DFT results

Formula	Space group	Method	Exfoliation energy (E_exf) [meV Å⁻²]	E_exf per atom [meV/atom]	Density of states D(EF) of the free-standing layer [per eV per atom]	Valence–conduction band overlap in the monolayer [eV]	Single-layer work function Φ [eV]
InBa₄O	Cmcm	r2SCAN+rVV10	44.9	162	0.20	0.14	2.24